Calculated properties

Crystal & Symmetry & Case & Functional & Remark & Result \\
\hline
ZrO2 in the polar orthorhombic Pca2_1 structure with Y replacing 6.25% and Ti replacing 3.12% of the cations, charge-balanced by vacancies on 1.56% of the O sites & - & unstressed, disorder represented by a single Zr29Y2TiO63 quasirandom cell & r2SCAN+rVV10 & not checked against measurements & direction-averaged optical permittivity 5.01 \\
an adlayer of CH3O on Rh(111) & - & 1.01 nm² cell & r2SCAN+rVV10//rev-vdW-DF2 & the slab's lower magnetic state isn't used & coverage-dependent average formation energy per adsorbate, θ = 1.0 nm⁻², relative to CH4, H2O and H2 in the gas phase 0.79 eV; coverage-dependent average formation energy per adsorbate, θ = 3.0 nm⁻², relative to CH4, H2O and H2 in the gas phase 0.82 eV; coverage-dependent average formation energy per adsorbate, θ = 4.0 nm⁻², relative to CH4, H2O and H2 in the gas phase 0.83 eV; coverage-dependent average formation energy per adsorbate, θ = 5.0 nm⁻², relative to CH4, H2O and H2 in the gas phase 0.92 eV; coverage-dependent average formation energy per adsorbate, θ = 6.0 nm⁻², relative to CH4, H2O and H2 in the gas phase 0.96 eV; coverage-dependent average formation energy per adsorbate, θ = 7.0 nm⁻², relative to CH4, H2O and H2 in the gas phase 0.99 eV \\
cyclo[C(CHC)CH(O)CHCCCH] adsorbed on Ru(10-11) & - & - & rev-vdW-DF2 & this method missed its lab check & reaction energy to form it from the gases CH4, H2O and H2 7.48 eV \\
cristobalite-like GeSe2 & I-42d & vanadium (V, which isn't a vacancy) on Ge's site & HSE & a further charge may be stable; a charge may not be stable; this method missed its lab check & highest stable defect charge state 1 e \\
NH3 adsorbed on the hydroxylated monoclinic HfO2 (001) surface (7.6 bridging OH/nm²) & - & 0.95 intact molecules per nm² & rev-vdW-DF2//r2SCAN+rVV10 & not checked against measurements & adsorbate binding energy E_b (more negative = stronger binding) -1.05 eV \\
2×1 reconstruction of the Si0.5Ge0.5 (100) surface terminated with one chlorine per dimerized atom & - & SiH2Cl2 adsorbed, lateral cell area: 1.22 nm² & transition-state theory on optB88-vdW//r2SCAN+rVV10 & not checked against measurements; one random arrangement of the alloy & log10 of the rate coefficient for molecular desorption in s⁻¹ at 150 °C 12.9 \\
α-cristobalite SiO2(101) slab with 4.9 Si-H terminations per nm² of surface & - & reaction Si-H* + HfCl4 → Si-Cl* + HfHCl3, cell footprint 1.63 nm², gas pressure set to 10 Pa & transition-state theory on HSE06-D3(BJ)//r2SCAN+rVV10 & r2SCAN+rVV10 missed its lab check on sticking probabilities & Arrhenius activation energy of the reaction from the adsorbed state at 250 °C 1.03 eV; lg(k/s⁻¹) for the reaction starting from the adsorbed state, 250 °C 1.8; lg(k_rev/s⁻¹), T = 250 °C 10.9; log10 of the reactive uptake coefficient at 250 °C -10.2 \\
silicon (100) surface, initially bare with p(2×2) buckled dimers, after adsorption of 0.8 × 10¹⁴ HCl molecules/cm² & - & removal of one surface atom as SiCl(g), lateral cell area of 1.18 nm² & HSE06//r2SCAN+rVV10 & not checked against measurements; an upper bound & ΔE_removal at the most favorable site found, with any ligands drawn from the surface 6.25 eV \\
an O vacancy near the interface of SiO2 on GaN(1-100) & - & 1.4 Å into the amorphous SiO2 from interface 2, at a site bonded to 2 Si & HISS & one site in one model; a metastable level in HSE06; the same calculation in HSE06 missed its lab check & ε(+2/+1) − E_VBM, GaN 2.26 eV; ε(+1/0) − E_VBM, GaN 1.64 eV \\
gas-phase ion-pair formation e⁻ + tBuCHO → CH3C(CH2)(CH3)CHO⁺ (rearranged) + H⁻ + e⁻ & - & parent molecule: 2,2-dimethylpropanal & B2GP-PLYP-D3(BJ)//ωB97X-D3(BJ) & not checked against measurements & 0 K thermochemical limit for the reaction 10.45 eV \\
CHOH* dissociation to COH* + H* over the Ru/Si-terminated CsCl-type RuSi(110) slab & - & - & harmonic transition-state theory on RPBE//rev-vdW-DF2 & - & log₁₀ of the forward rate constant k_f (s⁻¹) at 200 °C 4.5; log₁₀ of the forward rate constant k_f (s⁻¹) at 300 °C 5.9; log₁₀ of the forward rate constant k_f (s⁻¹) at 400 °C 6.9; log10(k_rev/s⁻¹) at 300 °C, per site at unit coverages 8.3 \\
H adatom on the Ir(111) surface with an initial I areal density of 5.8 nm⁻² & - & simulation cell of 1.03 nm² in the surface plane & rev-vdW-DF2 & - & minimum bond length from adsorbed-species hydrogen to surface iridium 1.60 Å \\
reduced-density amorphous InGaZnO4 (ρ = 5.24 g cm⁻³) & - & Ga atom (neighbours O at 1.82, 1.83, 1.87 and 1.97 Å; nearest metal Ga at 2.98 Å; 4.3 Å from the defect) at an O vacancy (charge +1; the missing O was bonded to 1 In and 3 Zn; nearest metals In at 1.9 Å, Zn at 2.3 Å, Zn at 2.3 Å, Zn at 2.5 Å and Ga at 3.8 Å) & HSE06 on r2SCAN geometries & not checked against measurements; a learned potential made the glass; this method's Ga and In couplings were 30 to 70% too small in two measured radicals; the isotropic part lacks core polarization; this form is never the stable one in HSE06 & isotropic component of the ⁶⁹Ga hyperfine coupling tensor 48.4 MHz; ⁶⁹Ga hyperfine tensor principal component with the smallest absolute value 46.2 MHz; principal ⁶⁹Ga hyperfine coupling constant of intermediate magnitude 47.3 MHz; largest-magnitude principal value of the ⁶⁹Ga hyperfine tensor 51.7 MHz \\
bulk solid CuO & P21/c & etch reaction CuO(s) + 2 Hacac(g) → Cu(acac)2(g) + H2O(g) & r2SCAN+rVV10 & r2SCAN+rVV10 distorts this crystal's cell & ΔE_overall per atom removed 0.19 eV \\
gaseous GaH3(PMe3) & - & name: trihydrido(trimethylphosphine)gallium & r2SCAN-D4//ωB97X-D3(BJ) & not checked against measurements; the ion is at best metastable & anion vertical detachment energy (anion consists of loosely bound fragments) 1.34 eV \\
interstitial O in amorphous In-Ga-Zn oxide (In:Ga:Zn = 10:1:1) & - & at a site where it rests at charge 0 as a peroxide ion, with O bonded to In at 2.24 Å, Ga at 2.26 Å, In at 2.27 Å, and O bonded to In at 2.14 Å, In at 2.29 Å & HSE & a learned potential made the glass; not checked against measurements, and a related check on crystals missed; a single hole may be bound too weakly; one site in one model & transition level ε(0/−) measured down from the CBM 0.15 eV; transition level ε(−/2−) measured down from the CBM 0.81 eV; transition level ε(0/−) measured from the VBM 1.89 eV; transition level ε(−/2−) measured from the VBM 1.22 eV \\
atomic Cl adsorbed on bare C54-TiSi2(001) & - & coverage 0.64 per nm² & RPBE & the clean slab may have lower forms; the thin slab distorts; the surface is metastable, as it has a lower form; a bond of the surface opens & min. d(Cl–Ti), adsorbate Cl to surface Ti 2.50 Å \\
non-crystalline In-Ga oxide of metal composition In:Ga = 1:2 & - & In atom (with a share of the trapped electrons; neighbours O at 2.14, 2.18 and 2.31 Å; nearest metal Ga at 2.70 Å; 3.66 Å from the defect) at interstitial H (charge -1; as a hydroxyl; nearest metals In at 2.6 Å, In at 2.8 Å, Ga at 2.9 Å, Ga at 3.0 Å and Ga at 3.4 Å) & HSE06 on r2SCAN geometries & such values missed their lab check, which had only other elements; a learned potential made the glass; metals trap two of the electrons, and in HSE06 such forms are almost never as stable as charge +1 & C_Q (e²qQ/h) of ¹¹⁵In -354 MHz; η_Q 0.71 \\
amorphous Al2O3 with 7.2×10¹⁴ OH/cm² & - & reaction O-[C4H12NSi]* + MoO2Br2 → O-MoOBr2(O[C4H12NSi])* at a full inhibitor layer of bis(dimethylamino)dimethylsilane (bound by SiMe2(NMe2)2 + H* → SiC4H12N* + C2H7N; 1.8 per nm²), lateral cell area: 1.11 nm² & HSE06-D3(BJ)//r2SCAN+rVV10 & not checked against measurements; from a constrained structure, not a true saddle; one patch of a glass that a learned potential made; the slab has a lower form & TS energy relative to separated reactants 1.11 eV; activation barrier from the adsorbed state 2.64 eV \\
MoCl5···B(OH)(OSiH3)2 reactant complex leading to Mo(OB(OSiH3)2)Cl4 and HCl in the gas phase & - & doublet; second reactant: a molecular model of boron's hydroxyl; surface modeled: silica & ωB97M-V//ωB97X-D3(BJ) & not checked against measurements & ΔH_298 with respect to the isolated reactants -45.9 kJ mol⁻¹ \\
amorphous TiO2 with 4.1×10¹⁴ OH/cm² & - & reaction Si(nPr)(OMe)3 → Si(nPr)(OMe)2* + OMe* (Si(nPr)(OMe)3 = trimethoxy(propyl)silane), lateral cell area: 1.46 nm² & r2SCAN+rVV10 & not checked against measurements; one patch of a glass that a learned potential made & reaction energy from the separated reactants to the adsorbed products -1.61 eV \\
adsorbate-free Mo(110) surface & - & ordered monolayer of the alkyne C12H5F17 (R-C≡CH → RCC* + ½ H2, R = 1H,1H,2H,2H-perfluorodecyl), packing density 3.58 molecules/nm², 1 per supercell & rev-vdW-DF2 & this kind of calculation missed its lab check; such changes were mostly too negative & ΔΦ 0.65 eV \\
BiSbTe3 & P2/m & Ta on Bi's site, an ordered alloy, in the growth that favours it most, with chemical potentials relative to the elements of -0.84 eV for Ta and -0.34 eV for Bi & r2SCAN+rVV10 with HSE06 band edges & an unsure finite-size correction; not checked against measurements & formation energy at the VBM for charge state +2 0.35 eV; formation energy at the VBM for charge state +1 0.80 eV; formation energy at the VBM for charge state 0 1.31 eV; defect formation energy with E_F halfway between the VBM and CBM 0.96 eV \\
calcium vacancy on the calcium-terminated (010) face of CaSi in the CrB structure & - & most stable bulk-truncated termination & RPBE & the same calculation in r2SCAN missed its lab check on pure metals' adatoms; uses lower magnetic states in which it wasn't relaxed & activation energy for migration along [001] 1.21 eV; Arrhenius activation energy for diffusion (formation + migration) in direction [001], stoichiometric material at 300 °C 1.93 eV; E_m⊥, migration barrier perpendicular to the [001] direction 1.49 eV; activation energy for diffusion perpendicular to [001] (formation + migration), stoichiometric crystal at 300 °C 2.22 eV \\